First-principles data

| crystal | case | functional | remark | result |
|---|---|---|---|---|
| gas-phase dissociative electron attachment e⁻ + Te(NMe2)2 → Te(NMe2)⁻ + NMe2 | - | r2SCAN-D4//ωB97X-D3(BJ) | not checked against measurements | thermodynamic threshold (T = 0 K) -0.05 eV |
| N-doped amorphous In-Zn-O (one N_O, In:Zn = 1:3) | at an O site originally bonded to Zn at 2.02 Å, In at 2.11 Å, In at 2.11 Å, In at 2.45 Å, Fermi level at the conduction band minimum, against ½N2 and ½O2 | HISS | a learned potential made the glass; not checked against measurements, and a related check on crystals missed; one site in one model | E_f (q = +1) 5.99 eV; E_f (q = -1) 4.07 eV |